We ran HSE06 on a Cu substitutional on Si in 4H-carborundum (4H polytype, charge -1, spin 1, on the hexagonal site of Si, about C3v symmetry, nucleus: Cu with 4 C at 2.00 to 2.03 Å, part of the defect and with the most spin) (remark: transition-metal guests' couplings missed their lab check; not fully relaxed; much of the isotropic part may be the PAW potential's error; the orbital term is left out, and may be large) and found that its principal ⁶³Cu hyperfine value (smallest in size) is -95.4 MHz, its principal ⁶³Cu hyperfine value (middle in size) is -95.4 MHz, its principal ⁶³Cu hyperfine value (largest in size) is -252 MHz and its core-polarization part of the isotropic ⁶³Cu hyperfine coupling is -64.1 MHz.
When substitutional Cu in carbon [Fd3̄m] (charge -2, spin 1/2, about Cs symmetry, nucleus: Cu with 6 C at 1.78 to 2.49 Å, part of the defect and with the most spin) is calculated with HSE06 (remark: transition-metal guests' couplings missed their lab check; much of the isotropic part may be the PAW potential's error; the orbital term is left out, and may be large), the principal ⁶³Cu hyperfine value (smallest in size) is -257 MHz, the principal ⁶³Cu hyperfine value (middle in size) is 309 MHz, the principal ⁶³Cu hyperfine value (largest in size) is -347 MHz and the core-polarization part of the isotropic ⁶³Cu hyperfine coupling is -80.2 MHz.